With GAM, we obtain for Mg1 Ta3 (space group #123) a mean atomic volume of 18.5 Å3/atom. Calculations on C1 Si4 (space group #12) with r2SCAN meta-GGA yield a mean atomic volume of 15.7 Å3/atom. Calculations on Ga1 S1 Se1 Tl1 (space group #186) (+3.6% (0001) biaxial strain) with DFT-LDA yield a mean atomic volume of 25.5 Å3/atom. With DFT (PBEsol), we obtain for CaAg2SiSTe3 (space group Cm) a mean atomic volume of 28.0 Å3/atom. Calculations on ZrRuN (space group P4/nmm) with SCAN yield a mean atomic volume of 12.8 Å3/atom. With HSE06+D3(BJ), we obtain for hafnium diselenide (space group #166) a mean atomic volume of 24.4 Å3/atom. With HSE06 hybrid DFT, we obtain for ZnGePAs (space group R3m) (at 2 GPa) a mean atomic volume of 21.1 Å3/atom. Calculations on ordered Sn0.2Ge0.8S0.2Se0.8 (space group #160) (under uniaxial strain of -2% in the [0001] direction) with DFT (PBEsol) (remark: doubtful: it relaxed to a cell whose proportions differ from the given one's by over 8%) yield a mean atomic volume of 22.0 Å3/atom.